First-principles data

| formula | space group | system | method | remark | result |
|---|---|---|---|---|---|
| Ga4AlN2As3 | R3m | (11-20) surface, 3.7 Å film | PET-OMAD-S (machine-learned potential) | - | γ_surf 0.21 J/m² |
| rhombohedral Sn2Pb2MgS5 | R3m, rhombohedral | - | r2SCAN meta-GGA | - | calculated gap between the highest occupied and lowest unoccupied levels 0.127 eV |
| monoclinic WCoYNaO6 | P2_1, monoclinic | neutral Y-on-W antisite (YW), 40-atom cell | HISS | doubtful | calculated largest gap near E_F 3.441 eV |
| LaIrZn11 | P-1 | - | HSE12 | - | DOS within ~0.4 eV of E_F 0.259 states/eV per atom |
| (001) tetragonal ordered Mg0.2Cd0.8O surface | I4/m, tetragonal | 4.6 Å film | HSE06 hybrid DFT | - | E_vac − E_VBM 5.52 eV |
| triclinic InNH5OF4 | P-1, triclinic | neutral F monovacancy (VF) (site 1 of 4), 24-atom cell | PBEsol+SOC | - | net spin magnetization integrated over the cell 0.959 μ_B; maximum atom-resolved spin moment 0.330 μ_B; maximum absolute local orbital moment 0.003 μ_B |
| (101) tetragonal Bi2CaF8 surface | I4/mmm, tetragonal | 10.0 Å film | HSE06 hybrid DFT | - | CBM depth below vacuum 2.96 eV |
| SrLaNiO4 | I4mm | (100) surface, 9.5 Å film | r2SCAN meta-GGA | - | γ_surf 1.30 J/m² |
| (010) monoclinic CuPbF4 surface | C2/m, monoclinic | 11.5 Å film | r2SCAN meta-GGA | - | maximum atom-resolved spin moment 0.732 μ_B |
| AgIn3P2Te2 | P-4m2 | - | MS-PBEl | - | E_form -0.23 eV atom⁻¹ |
| monoclinic Sn4PbMgSe6 | P2/m, monoclinic | neutral Sn monovacancy (VSn) (site 2 of 2), 24-atom cell | r2SCAN meta-GGA | - | calculated gap between the highest occupied and lowest unoccupied levels 0.000 eV |
| AgPt5Mg6 | - | (001) film, about 14 Å thick ({101} on the underlying tetragonal axes), with Cd for the outermost Mg | DFT (PBEsol) | - | nearest-neighbor distance averaged over all atoms 2.702 angstrom; separation of the outermost nuclei along the surface normal 11.93 angstrom; first-neighbor distance from a substitutional site to the film's host atoms 2.768 angstrom |
| trigonal MoW3TaN5 | P3m1, trigonal | neutral W-on-Mo antisite (WMo), 40-atom cell | r2SCAN meta-GGA | - | average outward displacement of the defect's nearest neighbors -0.017 angstrom |
| monoclinic NbCrSr2O6 | C2/m, monoclinic | F-on-O substitution (FO) (5-fold site), 1 in 18 | r²SCAN+rVV10 | not the ground state | net spin magnetization integrated over the cell 8 μ_B; maximum atom-resolved spin moment 2.400 μ_B |
| orthorhombic Au3PtSc4 | Pmmm, orthorhombic | - | HSE06 hybrid DFT | - | DOS within ~0.4 eV of E_F 0.495 states/eV per atom |
| hexagonal Y5Ge3 | P6_3/mcm, hexagonal | La-on-Y substitution (LaY) (8-fold site), 1 in 20 | DFT (PBEsol) | - | DOS within ~0.4 eV of E_F 0.652 states/eV per atom |
| WMo3S2Te6 | Pmm2 | neutral S-on-Te antisite (site 1 of 3), 24-atom cell, from the pure elements | HSE06 hybrid DFT | doubtful: it includes the strain energy of another functional's geometry | defect formation energy -0.88 eV |
| (101) tetragonal Mg4Ca3 surface | I4/mmm, tetragonal | 11.1 Å film | DFT (PBEsol) | - | work function Φ 3.26 eV |
| monoclinic ordered ZnS0.4Se0.2Te0.4 | Cm, monoclinic | - | HSE06 hybrid DFT | - | unit-cell parameter a 13.55 angstrom; unit-cell parameter b 4.084 angstrom; lattice parameter c 9.975 angstrom |
| trigonal PdIrCs2O6 | P-3m1, trigonal | - | mTASK | not the ground state | calculated largest gap near E_F 1.043 eV; calculated gap between the highest occupied and lowest unoccupied levels 1.043 eV |
| tetragonal SnZn2AuSr | I4mm, tetragonal | - | r2SCAN meta-GGA | - | unit-cell parameter a 4.481 angstrom; lattice parameter c 11.28 angstrom |
| SrGe2As2 | R-3m | - | rev-vdW-DF2 | - | E_form -0.45 eV atom⁻¹ |
| Au3Ag2In4 | P3m1 | neutral In-on-Ag antisite (10-fold site), 36-atom cell, from the pure elements | rMS-RPBEl | doubtful: it includes the strain energy of another functional's geometry | defect formation energy -0.66 eV |
| tetragonal InCs2F5 | P4/mmm, tetragonal | Sr-on-Cs substitution (SrCs), 1 in 8 | r2SCAN meta-GGA | - | substitution energy E_sub 0.08 eV |